Computed values

W (110), bare, reaction PC4H11O3* → PC4H10O2* + HO* at a full inhibitor layer of butylphosphonic acid (bound by BuPO3H2 → PC4H10O3* + ½ H2; 5.4 per nm²), slab cell with a surface area of 1.48 nm² by transition-state theory on optB88-vdW//r2SCAN+rVV10 (remark: r2SCAN+rVV10 missed its lab check on layers' densities and losses; an unconfirmed saddle; faster ways of decomposing weren't searched; other bonds change too; the initial surface has a lower form; the product can fall back, so it assumes a further step that takes 1 s; the products may lie far above their lowest places; with estimated vibrations) → log10 of the site-normalised net rate (s⁻¹) at 150 °C, parallel reactions not considered 0.4, log10 of the site-normalised net rate (s⁻¹) at 250 °C, parallel reactions not considered 0.3, log10 of the site-normalised net rate (s⁻¹) at 350 °C, parallel reactions not considered 0.2, log10 of the site-normalised net rate (s⁻¹) at 450 °C, parallel reactions not considered 0.2
amorphous Si3N4 with 4.3 NH2 and 4.3 NH per nm², Mo(CO)6 adsorbed on a full inhibitor layer of octylphosphonic acid (bound by OctPO3H2 + NH2* → PC8H18O3* + NH3; 4.3 per nm²), less one molecule per cell,, 1.16 nm² cell, gas at 10 Pa by transition-state theory on HSE06-D3(BJ)//r2SCAN+rVV10 (remark: not checked against measurements; one patch of a glass that a learned potential made; the reference layer relaxed to a lower form; the slab has a lower form; with estimated vibrations) → log10 θeq of the intact molecule at 250 °C, neglecting reactions -8.3
NH-covered TiN(111) with one group on every site that the next nitrogen layer would occupy, reaction N-H* + MoOCl4 → N-MoOCl3* + HCl, slab cell with a surface area of 0.93 nm² by RPBE//r2SCAN+rVV10 (remark: not checked against measurements) → ΔE_rxn (separated reactants → separated products) 0.26 eV, overall energy change from isolated reactants to isolated products (with annealing of the surface) -0.17 eV
amorphous HfO2 with 6.7 OH per nm², tetrakis(dimethylamido)hafnium adsorbed on a full inhibitor layer of butanoic acid (bound by nPrCOOH + OH* → C4H7O2* + H2O; 5.0 per nm²), less one molecule per cell,, 1.19 nm² cell by ωB97M-V//r2SCAN+rVV10 (remark: not checked against measurements; one patch of a glass that a learned potential made) → energy change on adsorption of the intact molecule (negative if bound) -1.00 eV
a-SiO₂ (4.1 Si-CH₃/nm²), bis(ethylbenzene)molybdenum adsorbed, in-plane cell area 1.45 nm², pressure of the gas 10 Pa by transition-state theory on ωB97M-V//r2SCAN+rVV10 (remark: not checked against measurements; one patch of a glass that a learned potential made; the slab may have a lower form) → log10 θeq of the intact molecule at 250 °C, neglecting reactions -6.8
Si₀.₅Ge₀.₅(100)-2×1 surface with one hydrogen atom bonded to each end of every dimer, B2H6 adsorbed, slab cell with a surface area of 1.22 nm² by r2SCAN+rVV10 (remark: one random arrangement of the alloy) → shortest distance from the molecule's H to the surface's Ge 3.23 Å
Ru (0001), bare, reaction Ru(EtCp)2 → C14H17Ru* + H* (by C-H scission; Ru(EtCp)2 = bis(ethylcyclopentadienyl)ruthenium) at a full inhibitor layer of imidazole (bound by imidazole → C3H3N2* + ½ H2; 4.4 per nm²), less one molecule per cell,, in-plane cell area 1.57 nm², pressure of the gas 10 Pa by transition-state theory on r2SCAN+rVV10 (remark: not checked against measurements; assumes that the H is carried off; with estimated vibrations) → log10 of the site-normalised net rate (s⁻¹) at 150 °C, parallel reactions not considered 4.2, log10 of the site-normalised net rate (s⁻¹) at 250 °C, parallel reactions not considered 4.1, log10 of the site-normalised net rate (s⁻¹) at 350 °C, parallel reactions not considered 3.5
amorphous Al₂O₃ with 7.2 OH/nm², reaction [C6H5N]H* + ZnEt2 → [C6H5N]ZnEt* + C2H6 (ZnEt2 = diethylzinc) at a full inhibitor layer of aniline (bound by aniline + OH* → C6H6N* + H2O; 4.5 per nm²), less one molecule per cell,, slab cell with a surface area of 1.11 nm² by ωB97M-V//r2SCAN+rVV10 (remark: not checked against measurements; an unconfirmed saddle; one patch of a glass that a learned potential made; the slab has a lower form) → apparent barrier (transition state vs. separated reactants) 0.83 eV
wurtzite-structure (B4) CoO(0001) with 5.7 bridging OH per nm², standing in for the native oxide of cobalt, reaction EtOH → OEt* + H* (by O-H scission; EtOH = ethanol), in-plane cell area 1.40 nm², pressure of the gas 10 Pa by transition-state theory on rev-vdW-DF2//r2SCAN+rVV10 (remark: this method missed its lab check on sticking probabilities; includes a rearrangement of the surface; no saddle was found; the product can fall back, so it assumes a further step that takes 1 s; this method nearly closes the oxide's gap) → log10 of the site-normalised net rate (s⁻¹) at 150 °C, parallel reactions not considered 1.4, log10 of the site-normalised net rate (s⁻¹) at 250 °C, parallel reactions not considered -1.4, log10 of the site-normalised net rate (s⁻¹) at 350 °C, parallel reactions not considered -3.3, log10 of the site-normalised net rate (s⁻¹) at 450 °C, parallel reactions not considered -4.7
bare Cu(111), tricarbonyl(trimethylenemethane)ruthenium adsorbed on a full inhibitor layer of diethyl sulfide (bound by Et2S → C4H9S* + ½ H2; 2.7 per nm²), less one molecule per cell,, 1.48 nm² cell, gas at 10 Pa by transition-state theory on rev-vdW-DF2//r2SCAN+rVV10 (remark: not checked against measurements; the inhibitors move aside, over an unknown barrier; with estimated vibrations) → log10 θeq of the intact molecule at 250 °C, neglecting reactions -11.7
amorphous MoO3 with 4.1 OH per nm² (a model of molybdenum's native oxide), carrying the product of O-H* + Ru(EtCp)2 → O-Ru(EtCp)* + EtCpH, H2 adsorbed, in-plane cell area 1.46 nm², pressure of the gas 10 Pa by transition-state theory on rev-vdW-DF2//r2SCAN+rVV10 (remark: not checked against measurements; one patch of a glass that a learned potential made; the reference surface relaxed to a lower form) → log10 θeq of the intact molecule at 250 °C, neglecting reactions -7.3